[PBEsol] ordered NaSe0.5S0.5 (P6_3mc, hexagonal): atomic volume = 23 Å3/atom
[sX-LDA] MoAs2 (Cmc2_1, orthorhombic): computed band gap = 0.0 eV [experiment: MoAs2 (C2/m): band gap 0 eV (a metal, no gap)]